Task: estimate the vdW-DF3-opt1 result for CsRb3OBr2 [Immm] (remark: doubtful: it includes the strain energy of another functional's geometry).
Answer: formation energy referenced to the I4/mmm phases of Rb4OBr2 and Cs4OBr2 21.54 meV per atom